amorphous indium zinc oxide with an atomic In:Zn ratio of 5:1, O atom (bonded to 3 In and 1 Zn; 3.74 Å from the defect) at interstitial H (charge -1; as H on metal; nearest metals In at 1.8 Å, Zn at 1.9 Å, In at 2.8 Å, Zn at 2.9 Å and In at 2.9 Å) by HSE06 on r2SCAN geometries (remark: such values missed their lab check; a learned potential made the glass; usually not the lowest form at this charge) → ¹⁷O NMR quadrupolar coupling parameter C_Q -1.95 MHz